{"formula": "PdSnF6", "sg": "P-31c", "xc": "r²SCAN shifted to the HSE06 gap", "refractive index at 589 nm (across c)": 1.57, "refractive index at 589 nm (along c)": 1.61}
{"formula": "AcIrZn", "sg": "P63/mmc", "xc": "r²SCAN", "states at the Fermi level per eV per atom of its element (Ac 6d)": 0.80, "states at the Fermi level per eV per atom of its element (Ac 5f)": 0.11, "states at the Fermi level per eV per atom of its element (Ir 5d)": 0.31, "states at the Fermi level per eV per atom of its element (Zn 3d)": 0.011}